First-principles data

Calculations on Nb$_7$Co (Im$\bar{3}$m) with r2SCAN yield a N(E) within ~0.2 eV of E$_F$ of 1.005 states/eV per atom, a spin polarisation of the electronic states near the Fermi level of 5.02 % and a largest atomic spin magnetic moment of 1.493 Bohr magnetons.
Calculations on SrPdNiGa$_5$ (Imm2) (+2.25% shear strain between [100] and [001]) with PBEsol yield a N(E) within ~0.2 eV of E$_F$ of 0.297 states/eV per atom, an elastic strain energy of 1.067 meV/atom and a stress in shear of 0.871 GPa.
Calculations on ThFe$_2$Si$_2$ (I4/mmm) (-3.6% uniaxial strain along [100]) with PBEsol yield a N(E) within ~0.2 eV of E$_F$ of 0.652 states/eV per atom, an elastic strain energy of 11.59 meV/atom and an applied uniaxial stress (σ > 0 for tension) of -6.704 GPa.
Calculations on SrNiSn3 (I4mm) with PBEsol+SOC yield a N(E) within ~0.2 eV of E$_F$ of 0.348 states/eV per atom.
Calculations on Co5PtCu (I4mm) with BEEF-vdW yield a N(E) within ~0.2 eV of E$_F$ of 1.006 states/eV per atom, a spin polarisation of the electronic states near the Fermi level of -68.46 % and a largest atomic spin magnetic moment of 1.705 Bohr magnetons.
With optB88-vdW, we obtain for Ca3Y (P4/mmm) a N(E) within ~0.2 eV of E$_F$ of 1.931 states/eV per atom and an avg. Fermi velocity v$_F$ of 1.638 10⁵ m/s.
With PBEsol, we obtain for AuCd$_4$ (I4/m) (on the lattice of AuAg4) a N(E) within ~0.2 eV of E$_F$ of 0.247 states/eV per atom.
With r2SCAN, we obtain for Mn2Pt5Co (P3m1) (+3% biaxial strain in the (0001) plane, other dimensions held) a N(E) within ~0.2 eV of E$_F$ of 0.690 states/eV per atom, a spin polarisation of the electronic states near the Fermi level of 0.13 % and a largest atomic spin magnetic moment of 4.050 Bohr magnetons.
With HSE06, we obtain for LiAg$_4$ (Immm) a N(E) within ~0.2 eV of E$_F$ of 0.224 states/eV per atom.
With PBEsol, we obtain for CaLa$_2$Zn$_6$ (P6/mmm) a N(E) within ~0.2 eV of E$_F$ of 0.787 states/eV per atom.
Calculations on Mn$_3$Fe$_3$PtNi (P4mm) with WC yield a N(E) within ~0.2 eV of E$_F$ of 1.470 states/eV per atom, a spin polarisation of the electronic states near the Fermi level of -12.96 % and a largest atomic spin magnetic moment of 3.213 Bohr magnetons.
Calculations on NaCl-type HgTe (at 4 GPa) with r2SCAN yield a N(E) within ~0.2 eV of E$_F$ of 0.530 states/eV per atom and an avg. Fermi velocity v$_F$ of 8.546 10⁵ m/s.
Calculations on Au2NiSn (R3m) (+5.4% shear strain between [1-100] and [0001]) with r²SCAN+SOC yield a N(E) within ~0.2 eV of E$_F$ of 0.529 states/eV per atom and an avg. Fermi velocity v$_F$ of 6.371 10⁵ m/s.
Calculations on Ta$_3$NbW$_2$Co$_2$ (Pmm2) with HSE12s (remark: doubtful: a missing or small moment may come from starting with too little spin, or none) yield a N(E) within ~0.2 eV of E$_F$ of 0.533 states/eV per atom.
Calculations on Cu3Au-type VIr$_3$ with r2SCAN yield a N(E) within ~0.2 eV of E$_F$ of 0.466 states/eV per atom and an avg. Fermi velocity v$_F$ of 5.266 10⁵ m/s.
With PBEsol, we obtain for HgZnSeTe (Pmn2$_1$) (-0.5% uniaxial strain along [100]) a N(E) within ~0.2 eV of E$_F$ of 0.020 states/eV per atom, an elastic strain energy of 0.126 meV/atom and an applied uniaxial stress (σ > 0 for tension) of -0.246 GPa.
With PBEsol, we obtain for Ti$_5$MoRu$_4$ (P4/mmm) (+3% shear strain between [001] and [110]) a N(E) within ~0.2 eV of E$_F$ of 0.548 states/eV per atom, an elastic strain energy of 3.106 meV/atom and a stress in shear of 2.372 GPa.
Calculations on NbIr2Al5 (I4/mmm) (on the lattice of NbNi2Al5) with r2SCAN yield a N(E) within ~0.2 eV of E$_F$ of 0.095 states/eV per atom, an arithmetic mean of the Voigt and Reuss shear moduli of 138.0 GPa, a Hill Young's modulus E$_H$ of 345.6 GPa, an elastic constant C$_{11}$ of 409.7 GPa, an elastic constant C$_{12}$ of 155.4 GPa and an elastic constant C$_{13}$ of 158.8 GPa.
With HSE12s+SOC, we obtain for Pt$_4$AgPdPb$_2$ (I4/mmm) a N(E) within ~0.2 eV of E$_F$ of 0.345 states/eV per atom.
Calculations on hexagonal Ti$_3$Sn (-0.75% uniaxial strain along [0001]) with v2-sregTM (remark: doubtful: the average over energy may be far from the value at the Fermi level itself, and can even change the other way) yield a N(E) within ~0.2 eV of E$_F$ of 1.073 states/eV per atom.
Calculations on ZrNiSi$_3$ (Cmmm) (at 6 GPa) with HSE06 yield a N(E) within ~0.2 eV of E$_F$ of 0.162 states/eV per atom.
With PBEsol, we obtain for Sn$_3$SiC (Ima2) a N(E) within ~0.2 eV of E$_F$ of 0.359 states/eV per atom.
Calculations on CoAg$_4$Cu$_3$ (P3m1) (+1.5% biaxial strain in the (10-10) plane, other dimensions held) with LDA yield a N(E) within ~0.2 eV of E$_F$ of 0.567 states/eV per atom, a spin polarisation of the electronic states near the Fermi level of -47.12 % and a largest atomic spin magnetic moment of 1.755 Bohr magnetons.
With PBEsol, we obtain for CrMnPd6 (P4/mmm) (on the lattice of CrMnNi6) a N(E) within ~0.2 eV of E$_F$ of 0.786 states/eV per atom, a spin polarisation of the electronic states near the Fermi level of 58.61 %, a largest atomic spin magnetic moment of 3.142 Bohr magnetons, a magnetocrystalline anisotropy energy (positive for an easy axis) of 0.016 meV/atom, an E$_{MCA}$/V (easy axis positive) of 0.246 MJ/m³ and an element-resolved orbital moment for the most magnetic element of 0.023 Bohr magnetons.